Calculated properties

Calculations on a surface Pt atom (bonded to 9 Pt, and to N of the adsorbate; 0.2 Å above the adsorbate-free surface's top heavy atom; one of 2 alike) beside intact adsorbed SiMe2(NMe2)2 on pristine Pt(111) (coverage 0.94 per nm²) with PBEsol ΔSCF on r2SCAN+rVV10 geometries (remark: its lab check passed, but had no case like this) yield a binding energy of the Pt 4f7/2 photoemission line (zero at the Fermi level, calibrated using one measured line) of 71.08 eV and a XPS chemical shift of Pt 4f7/2 from the substrate component of 0.02 eV.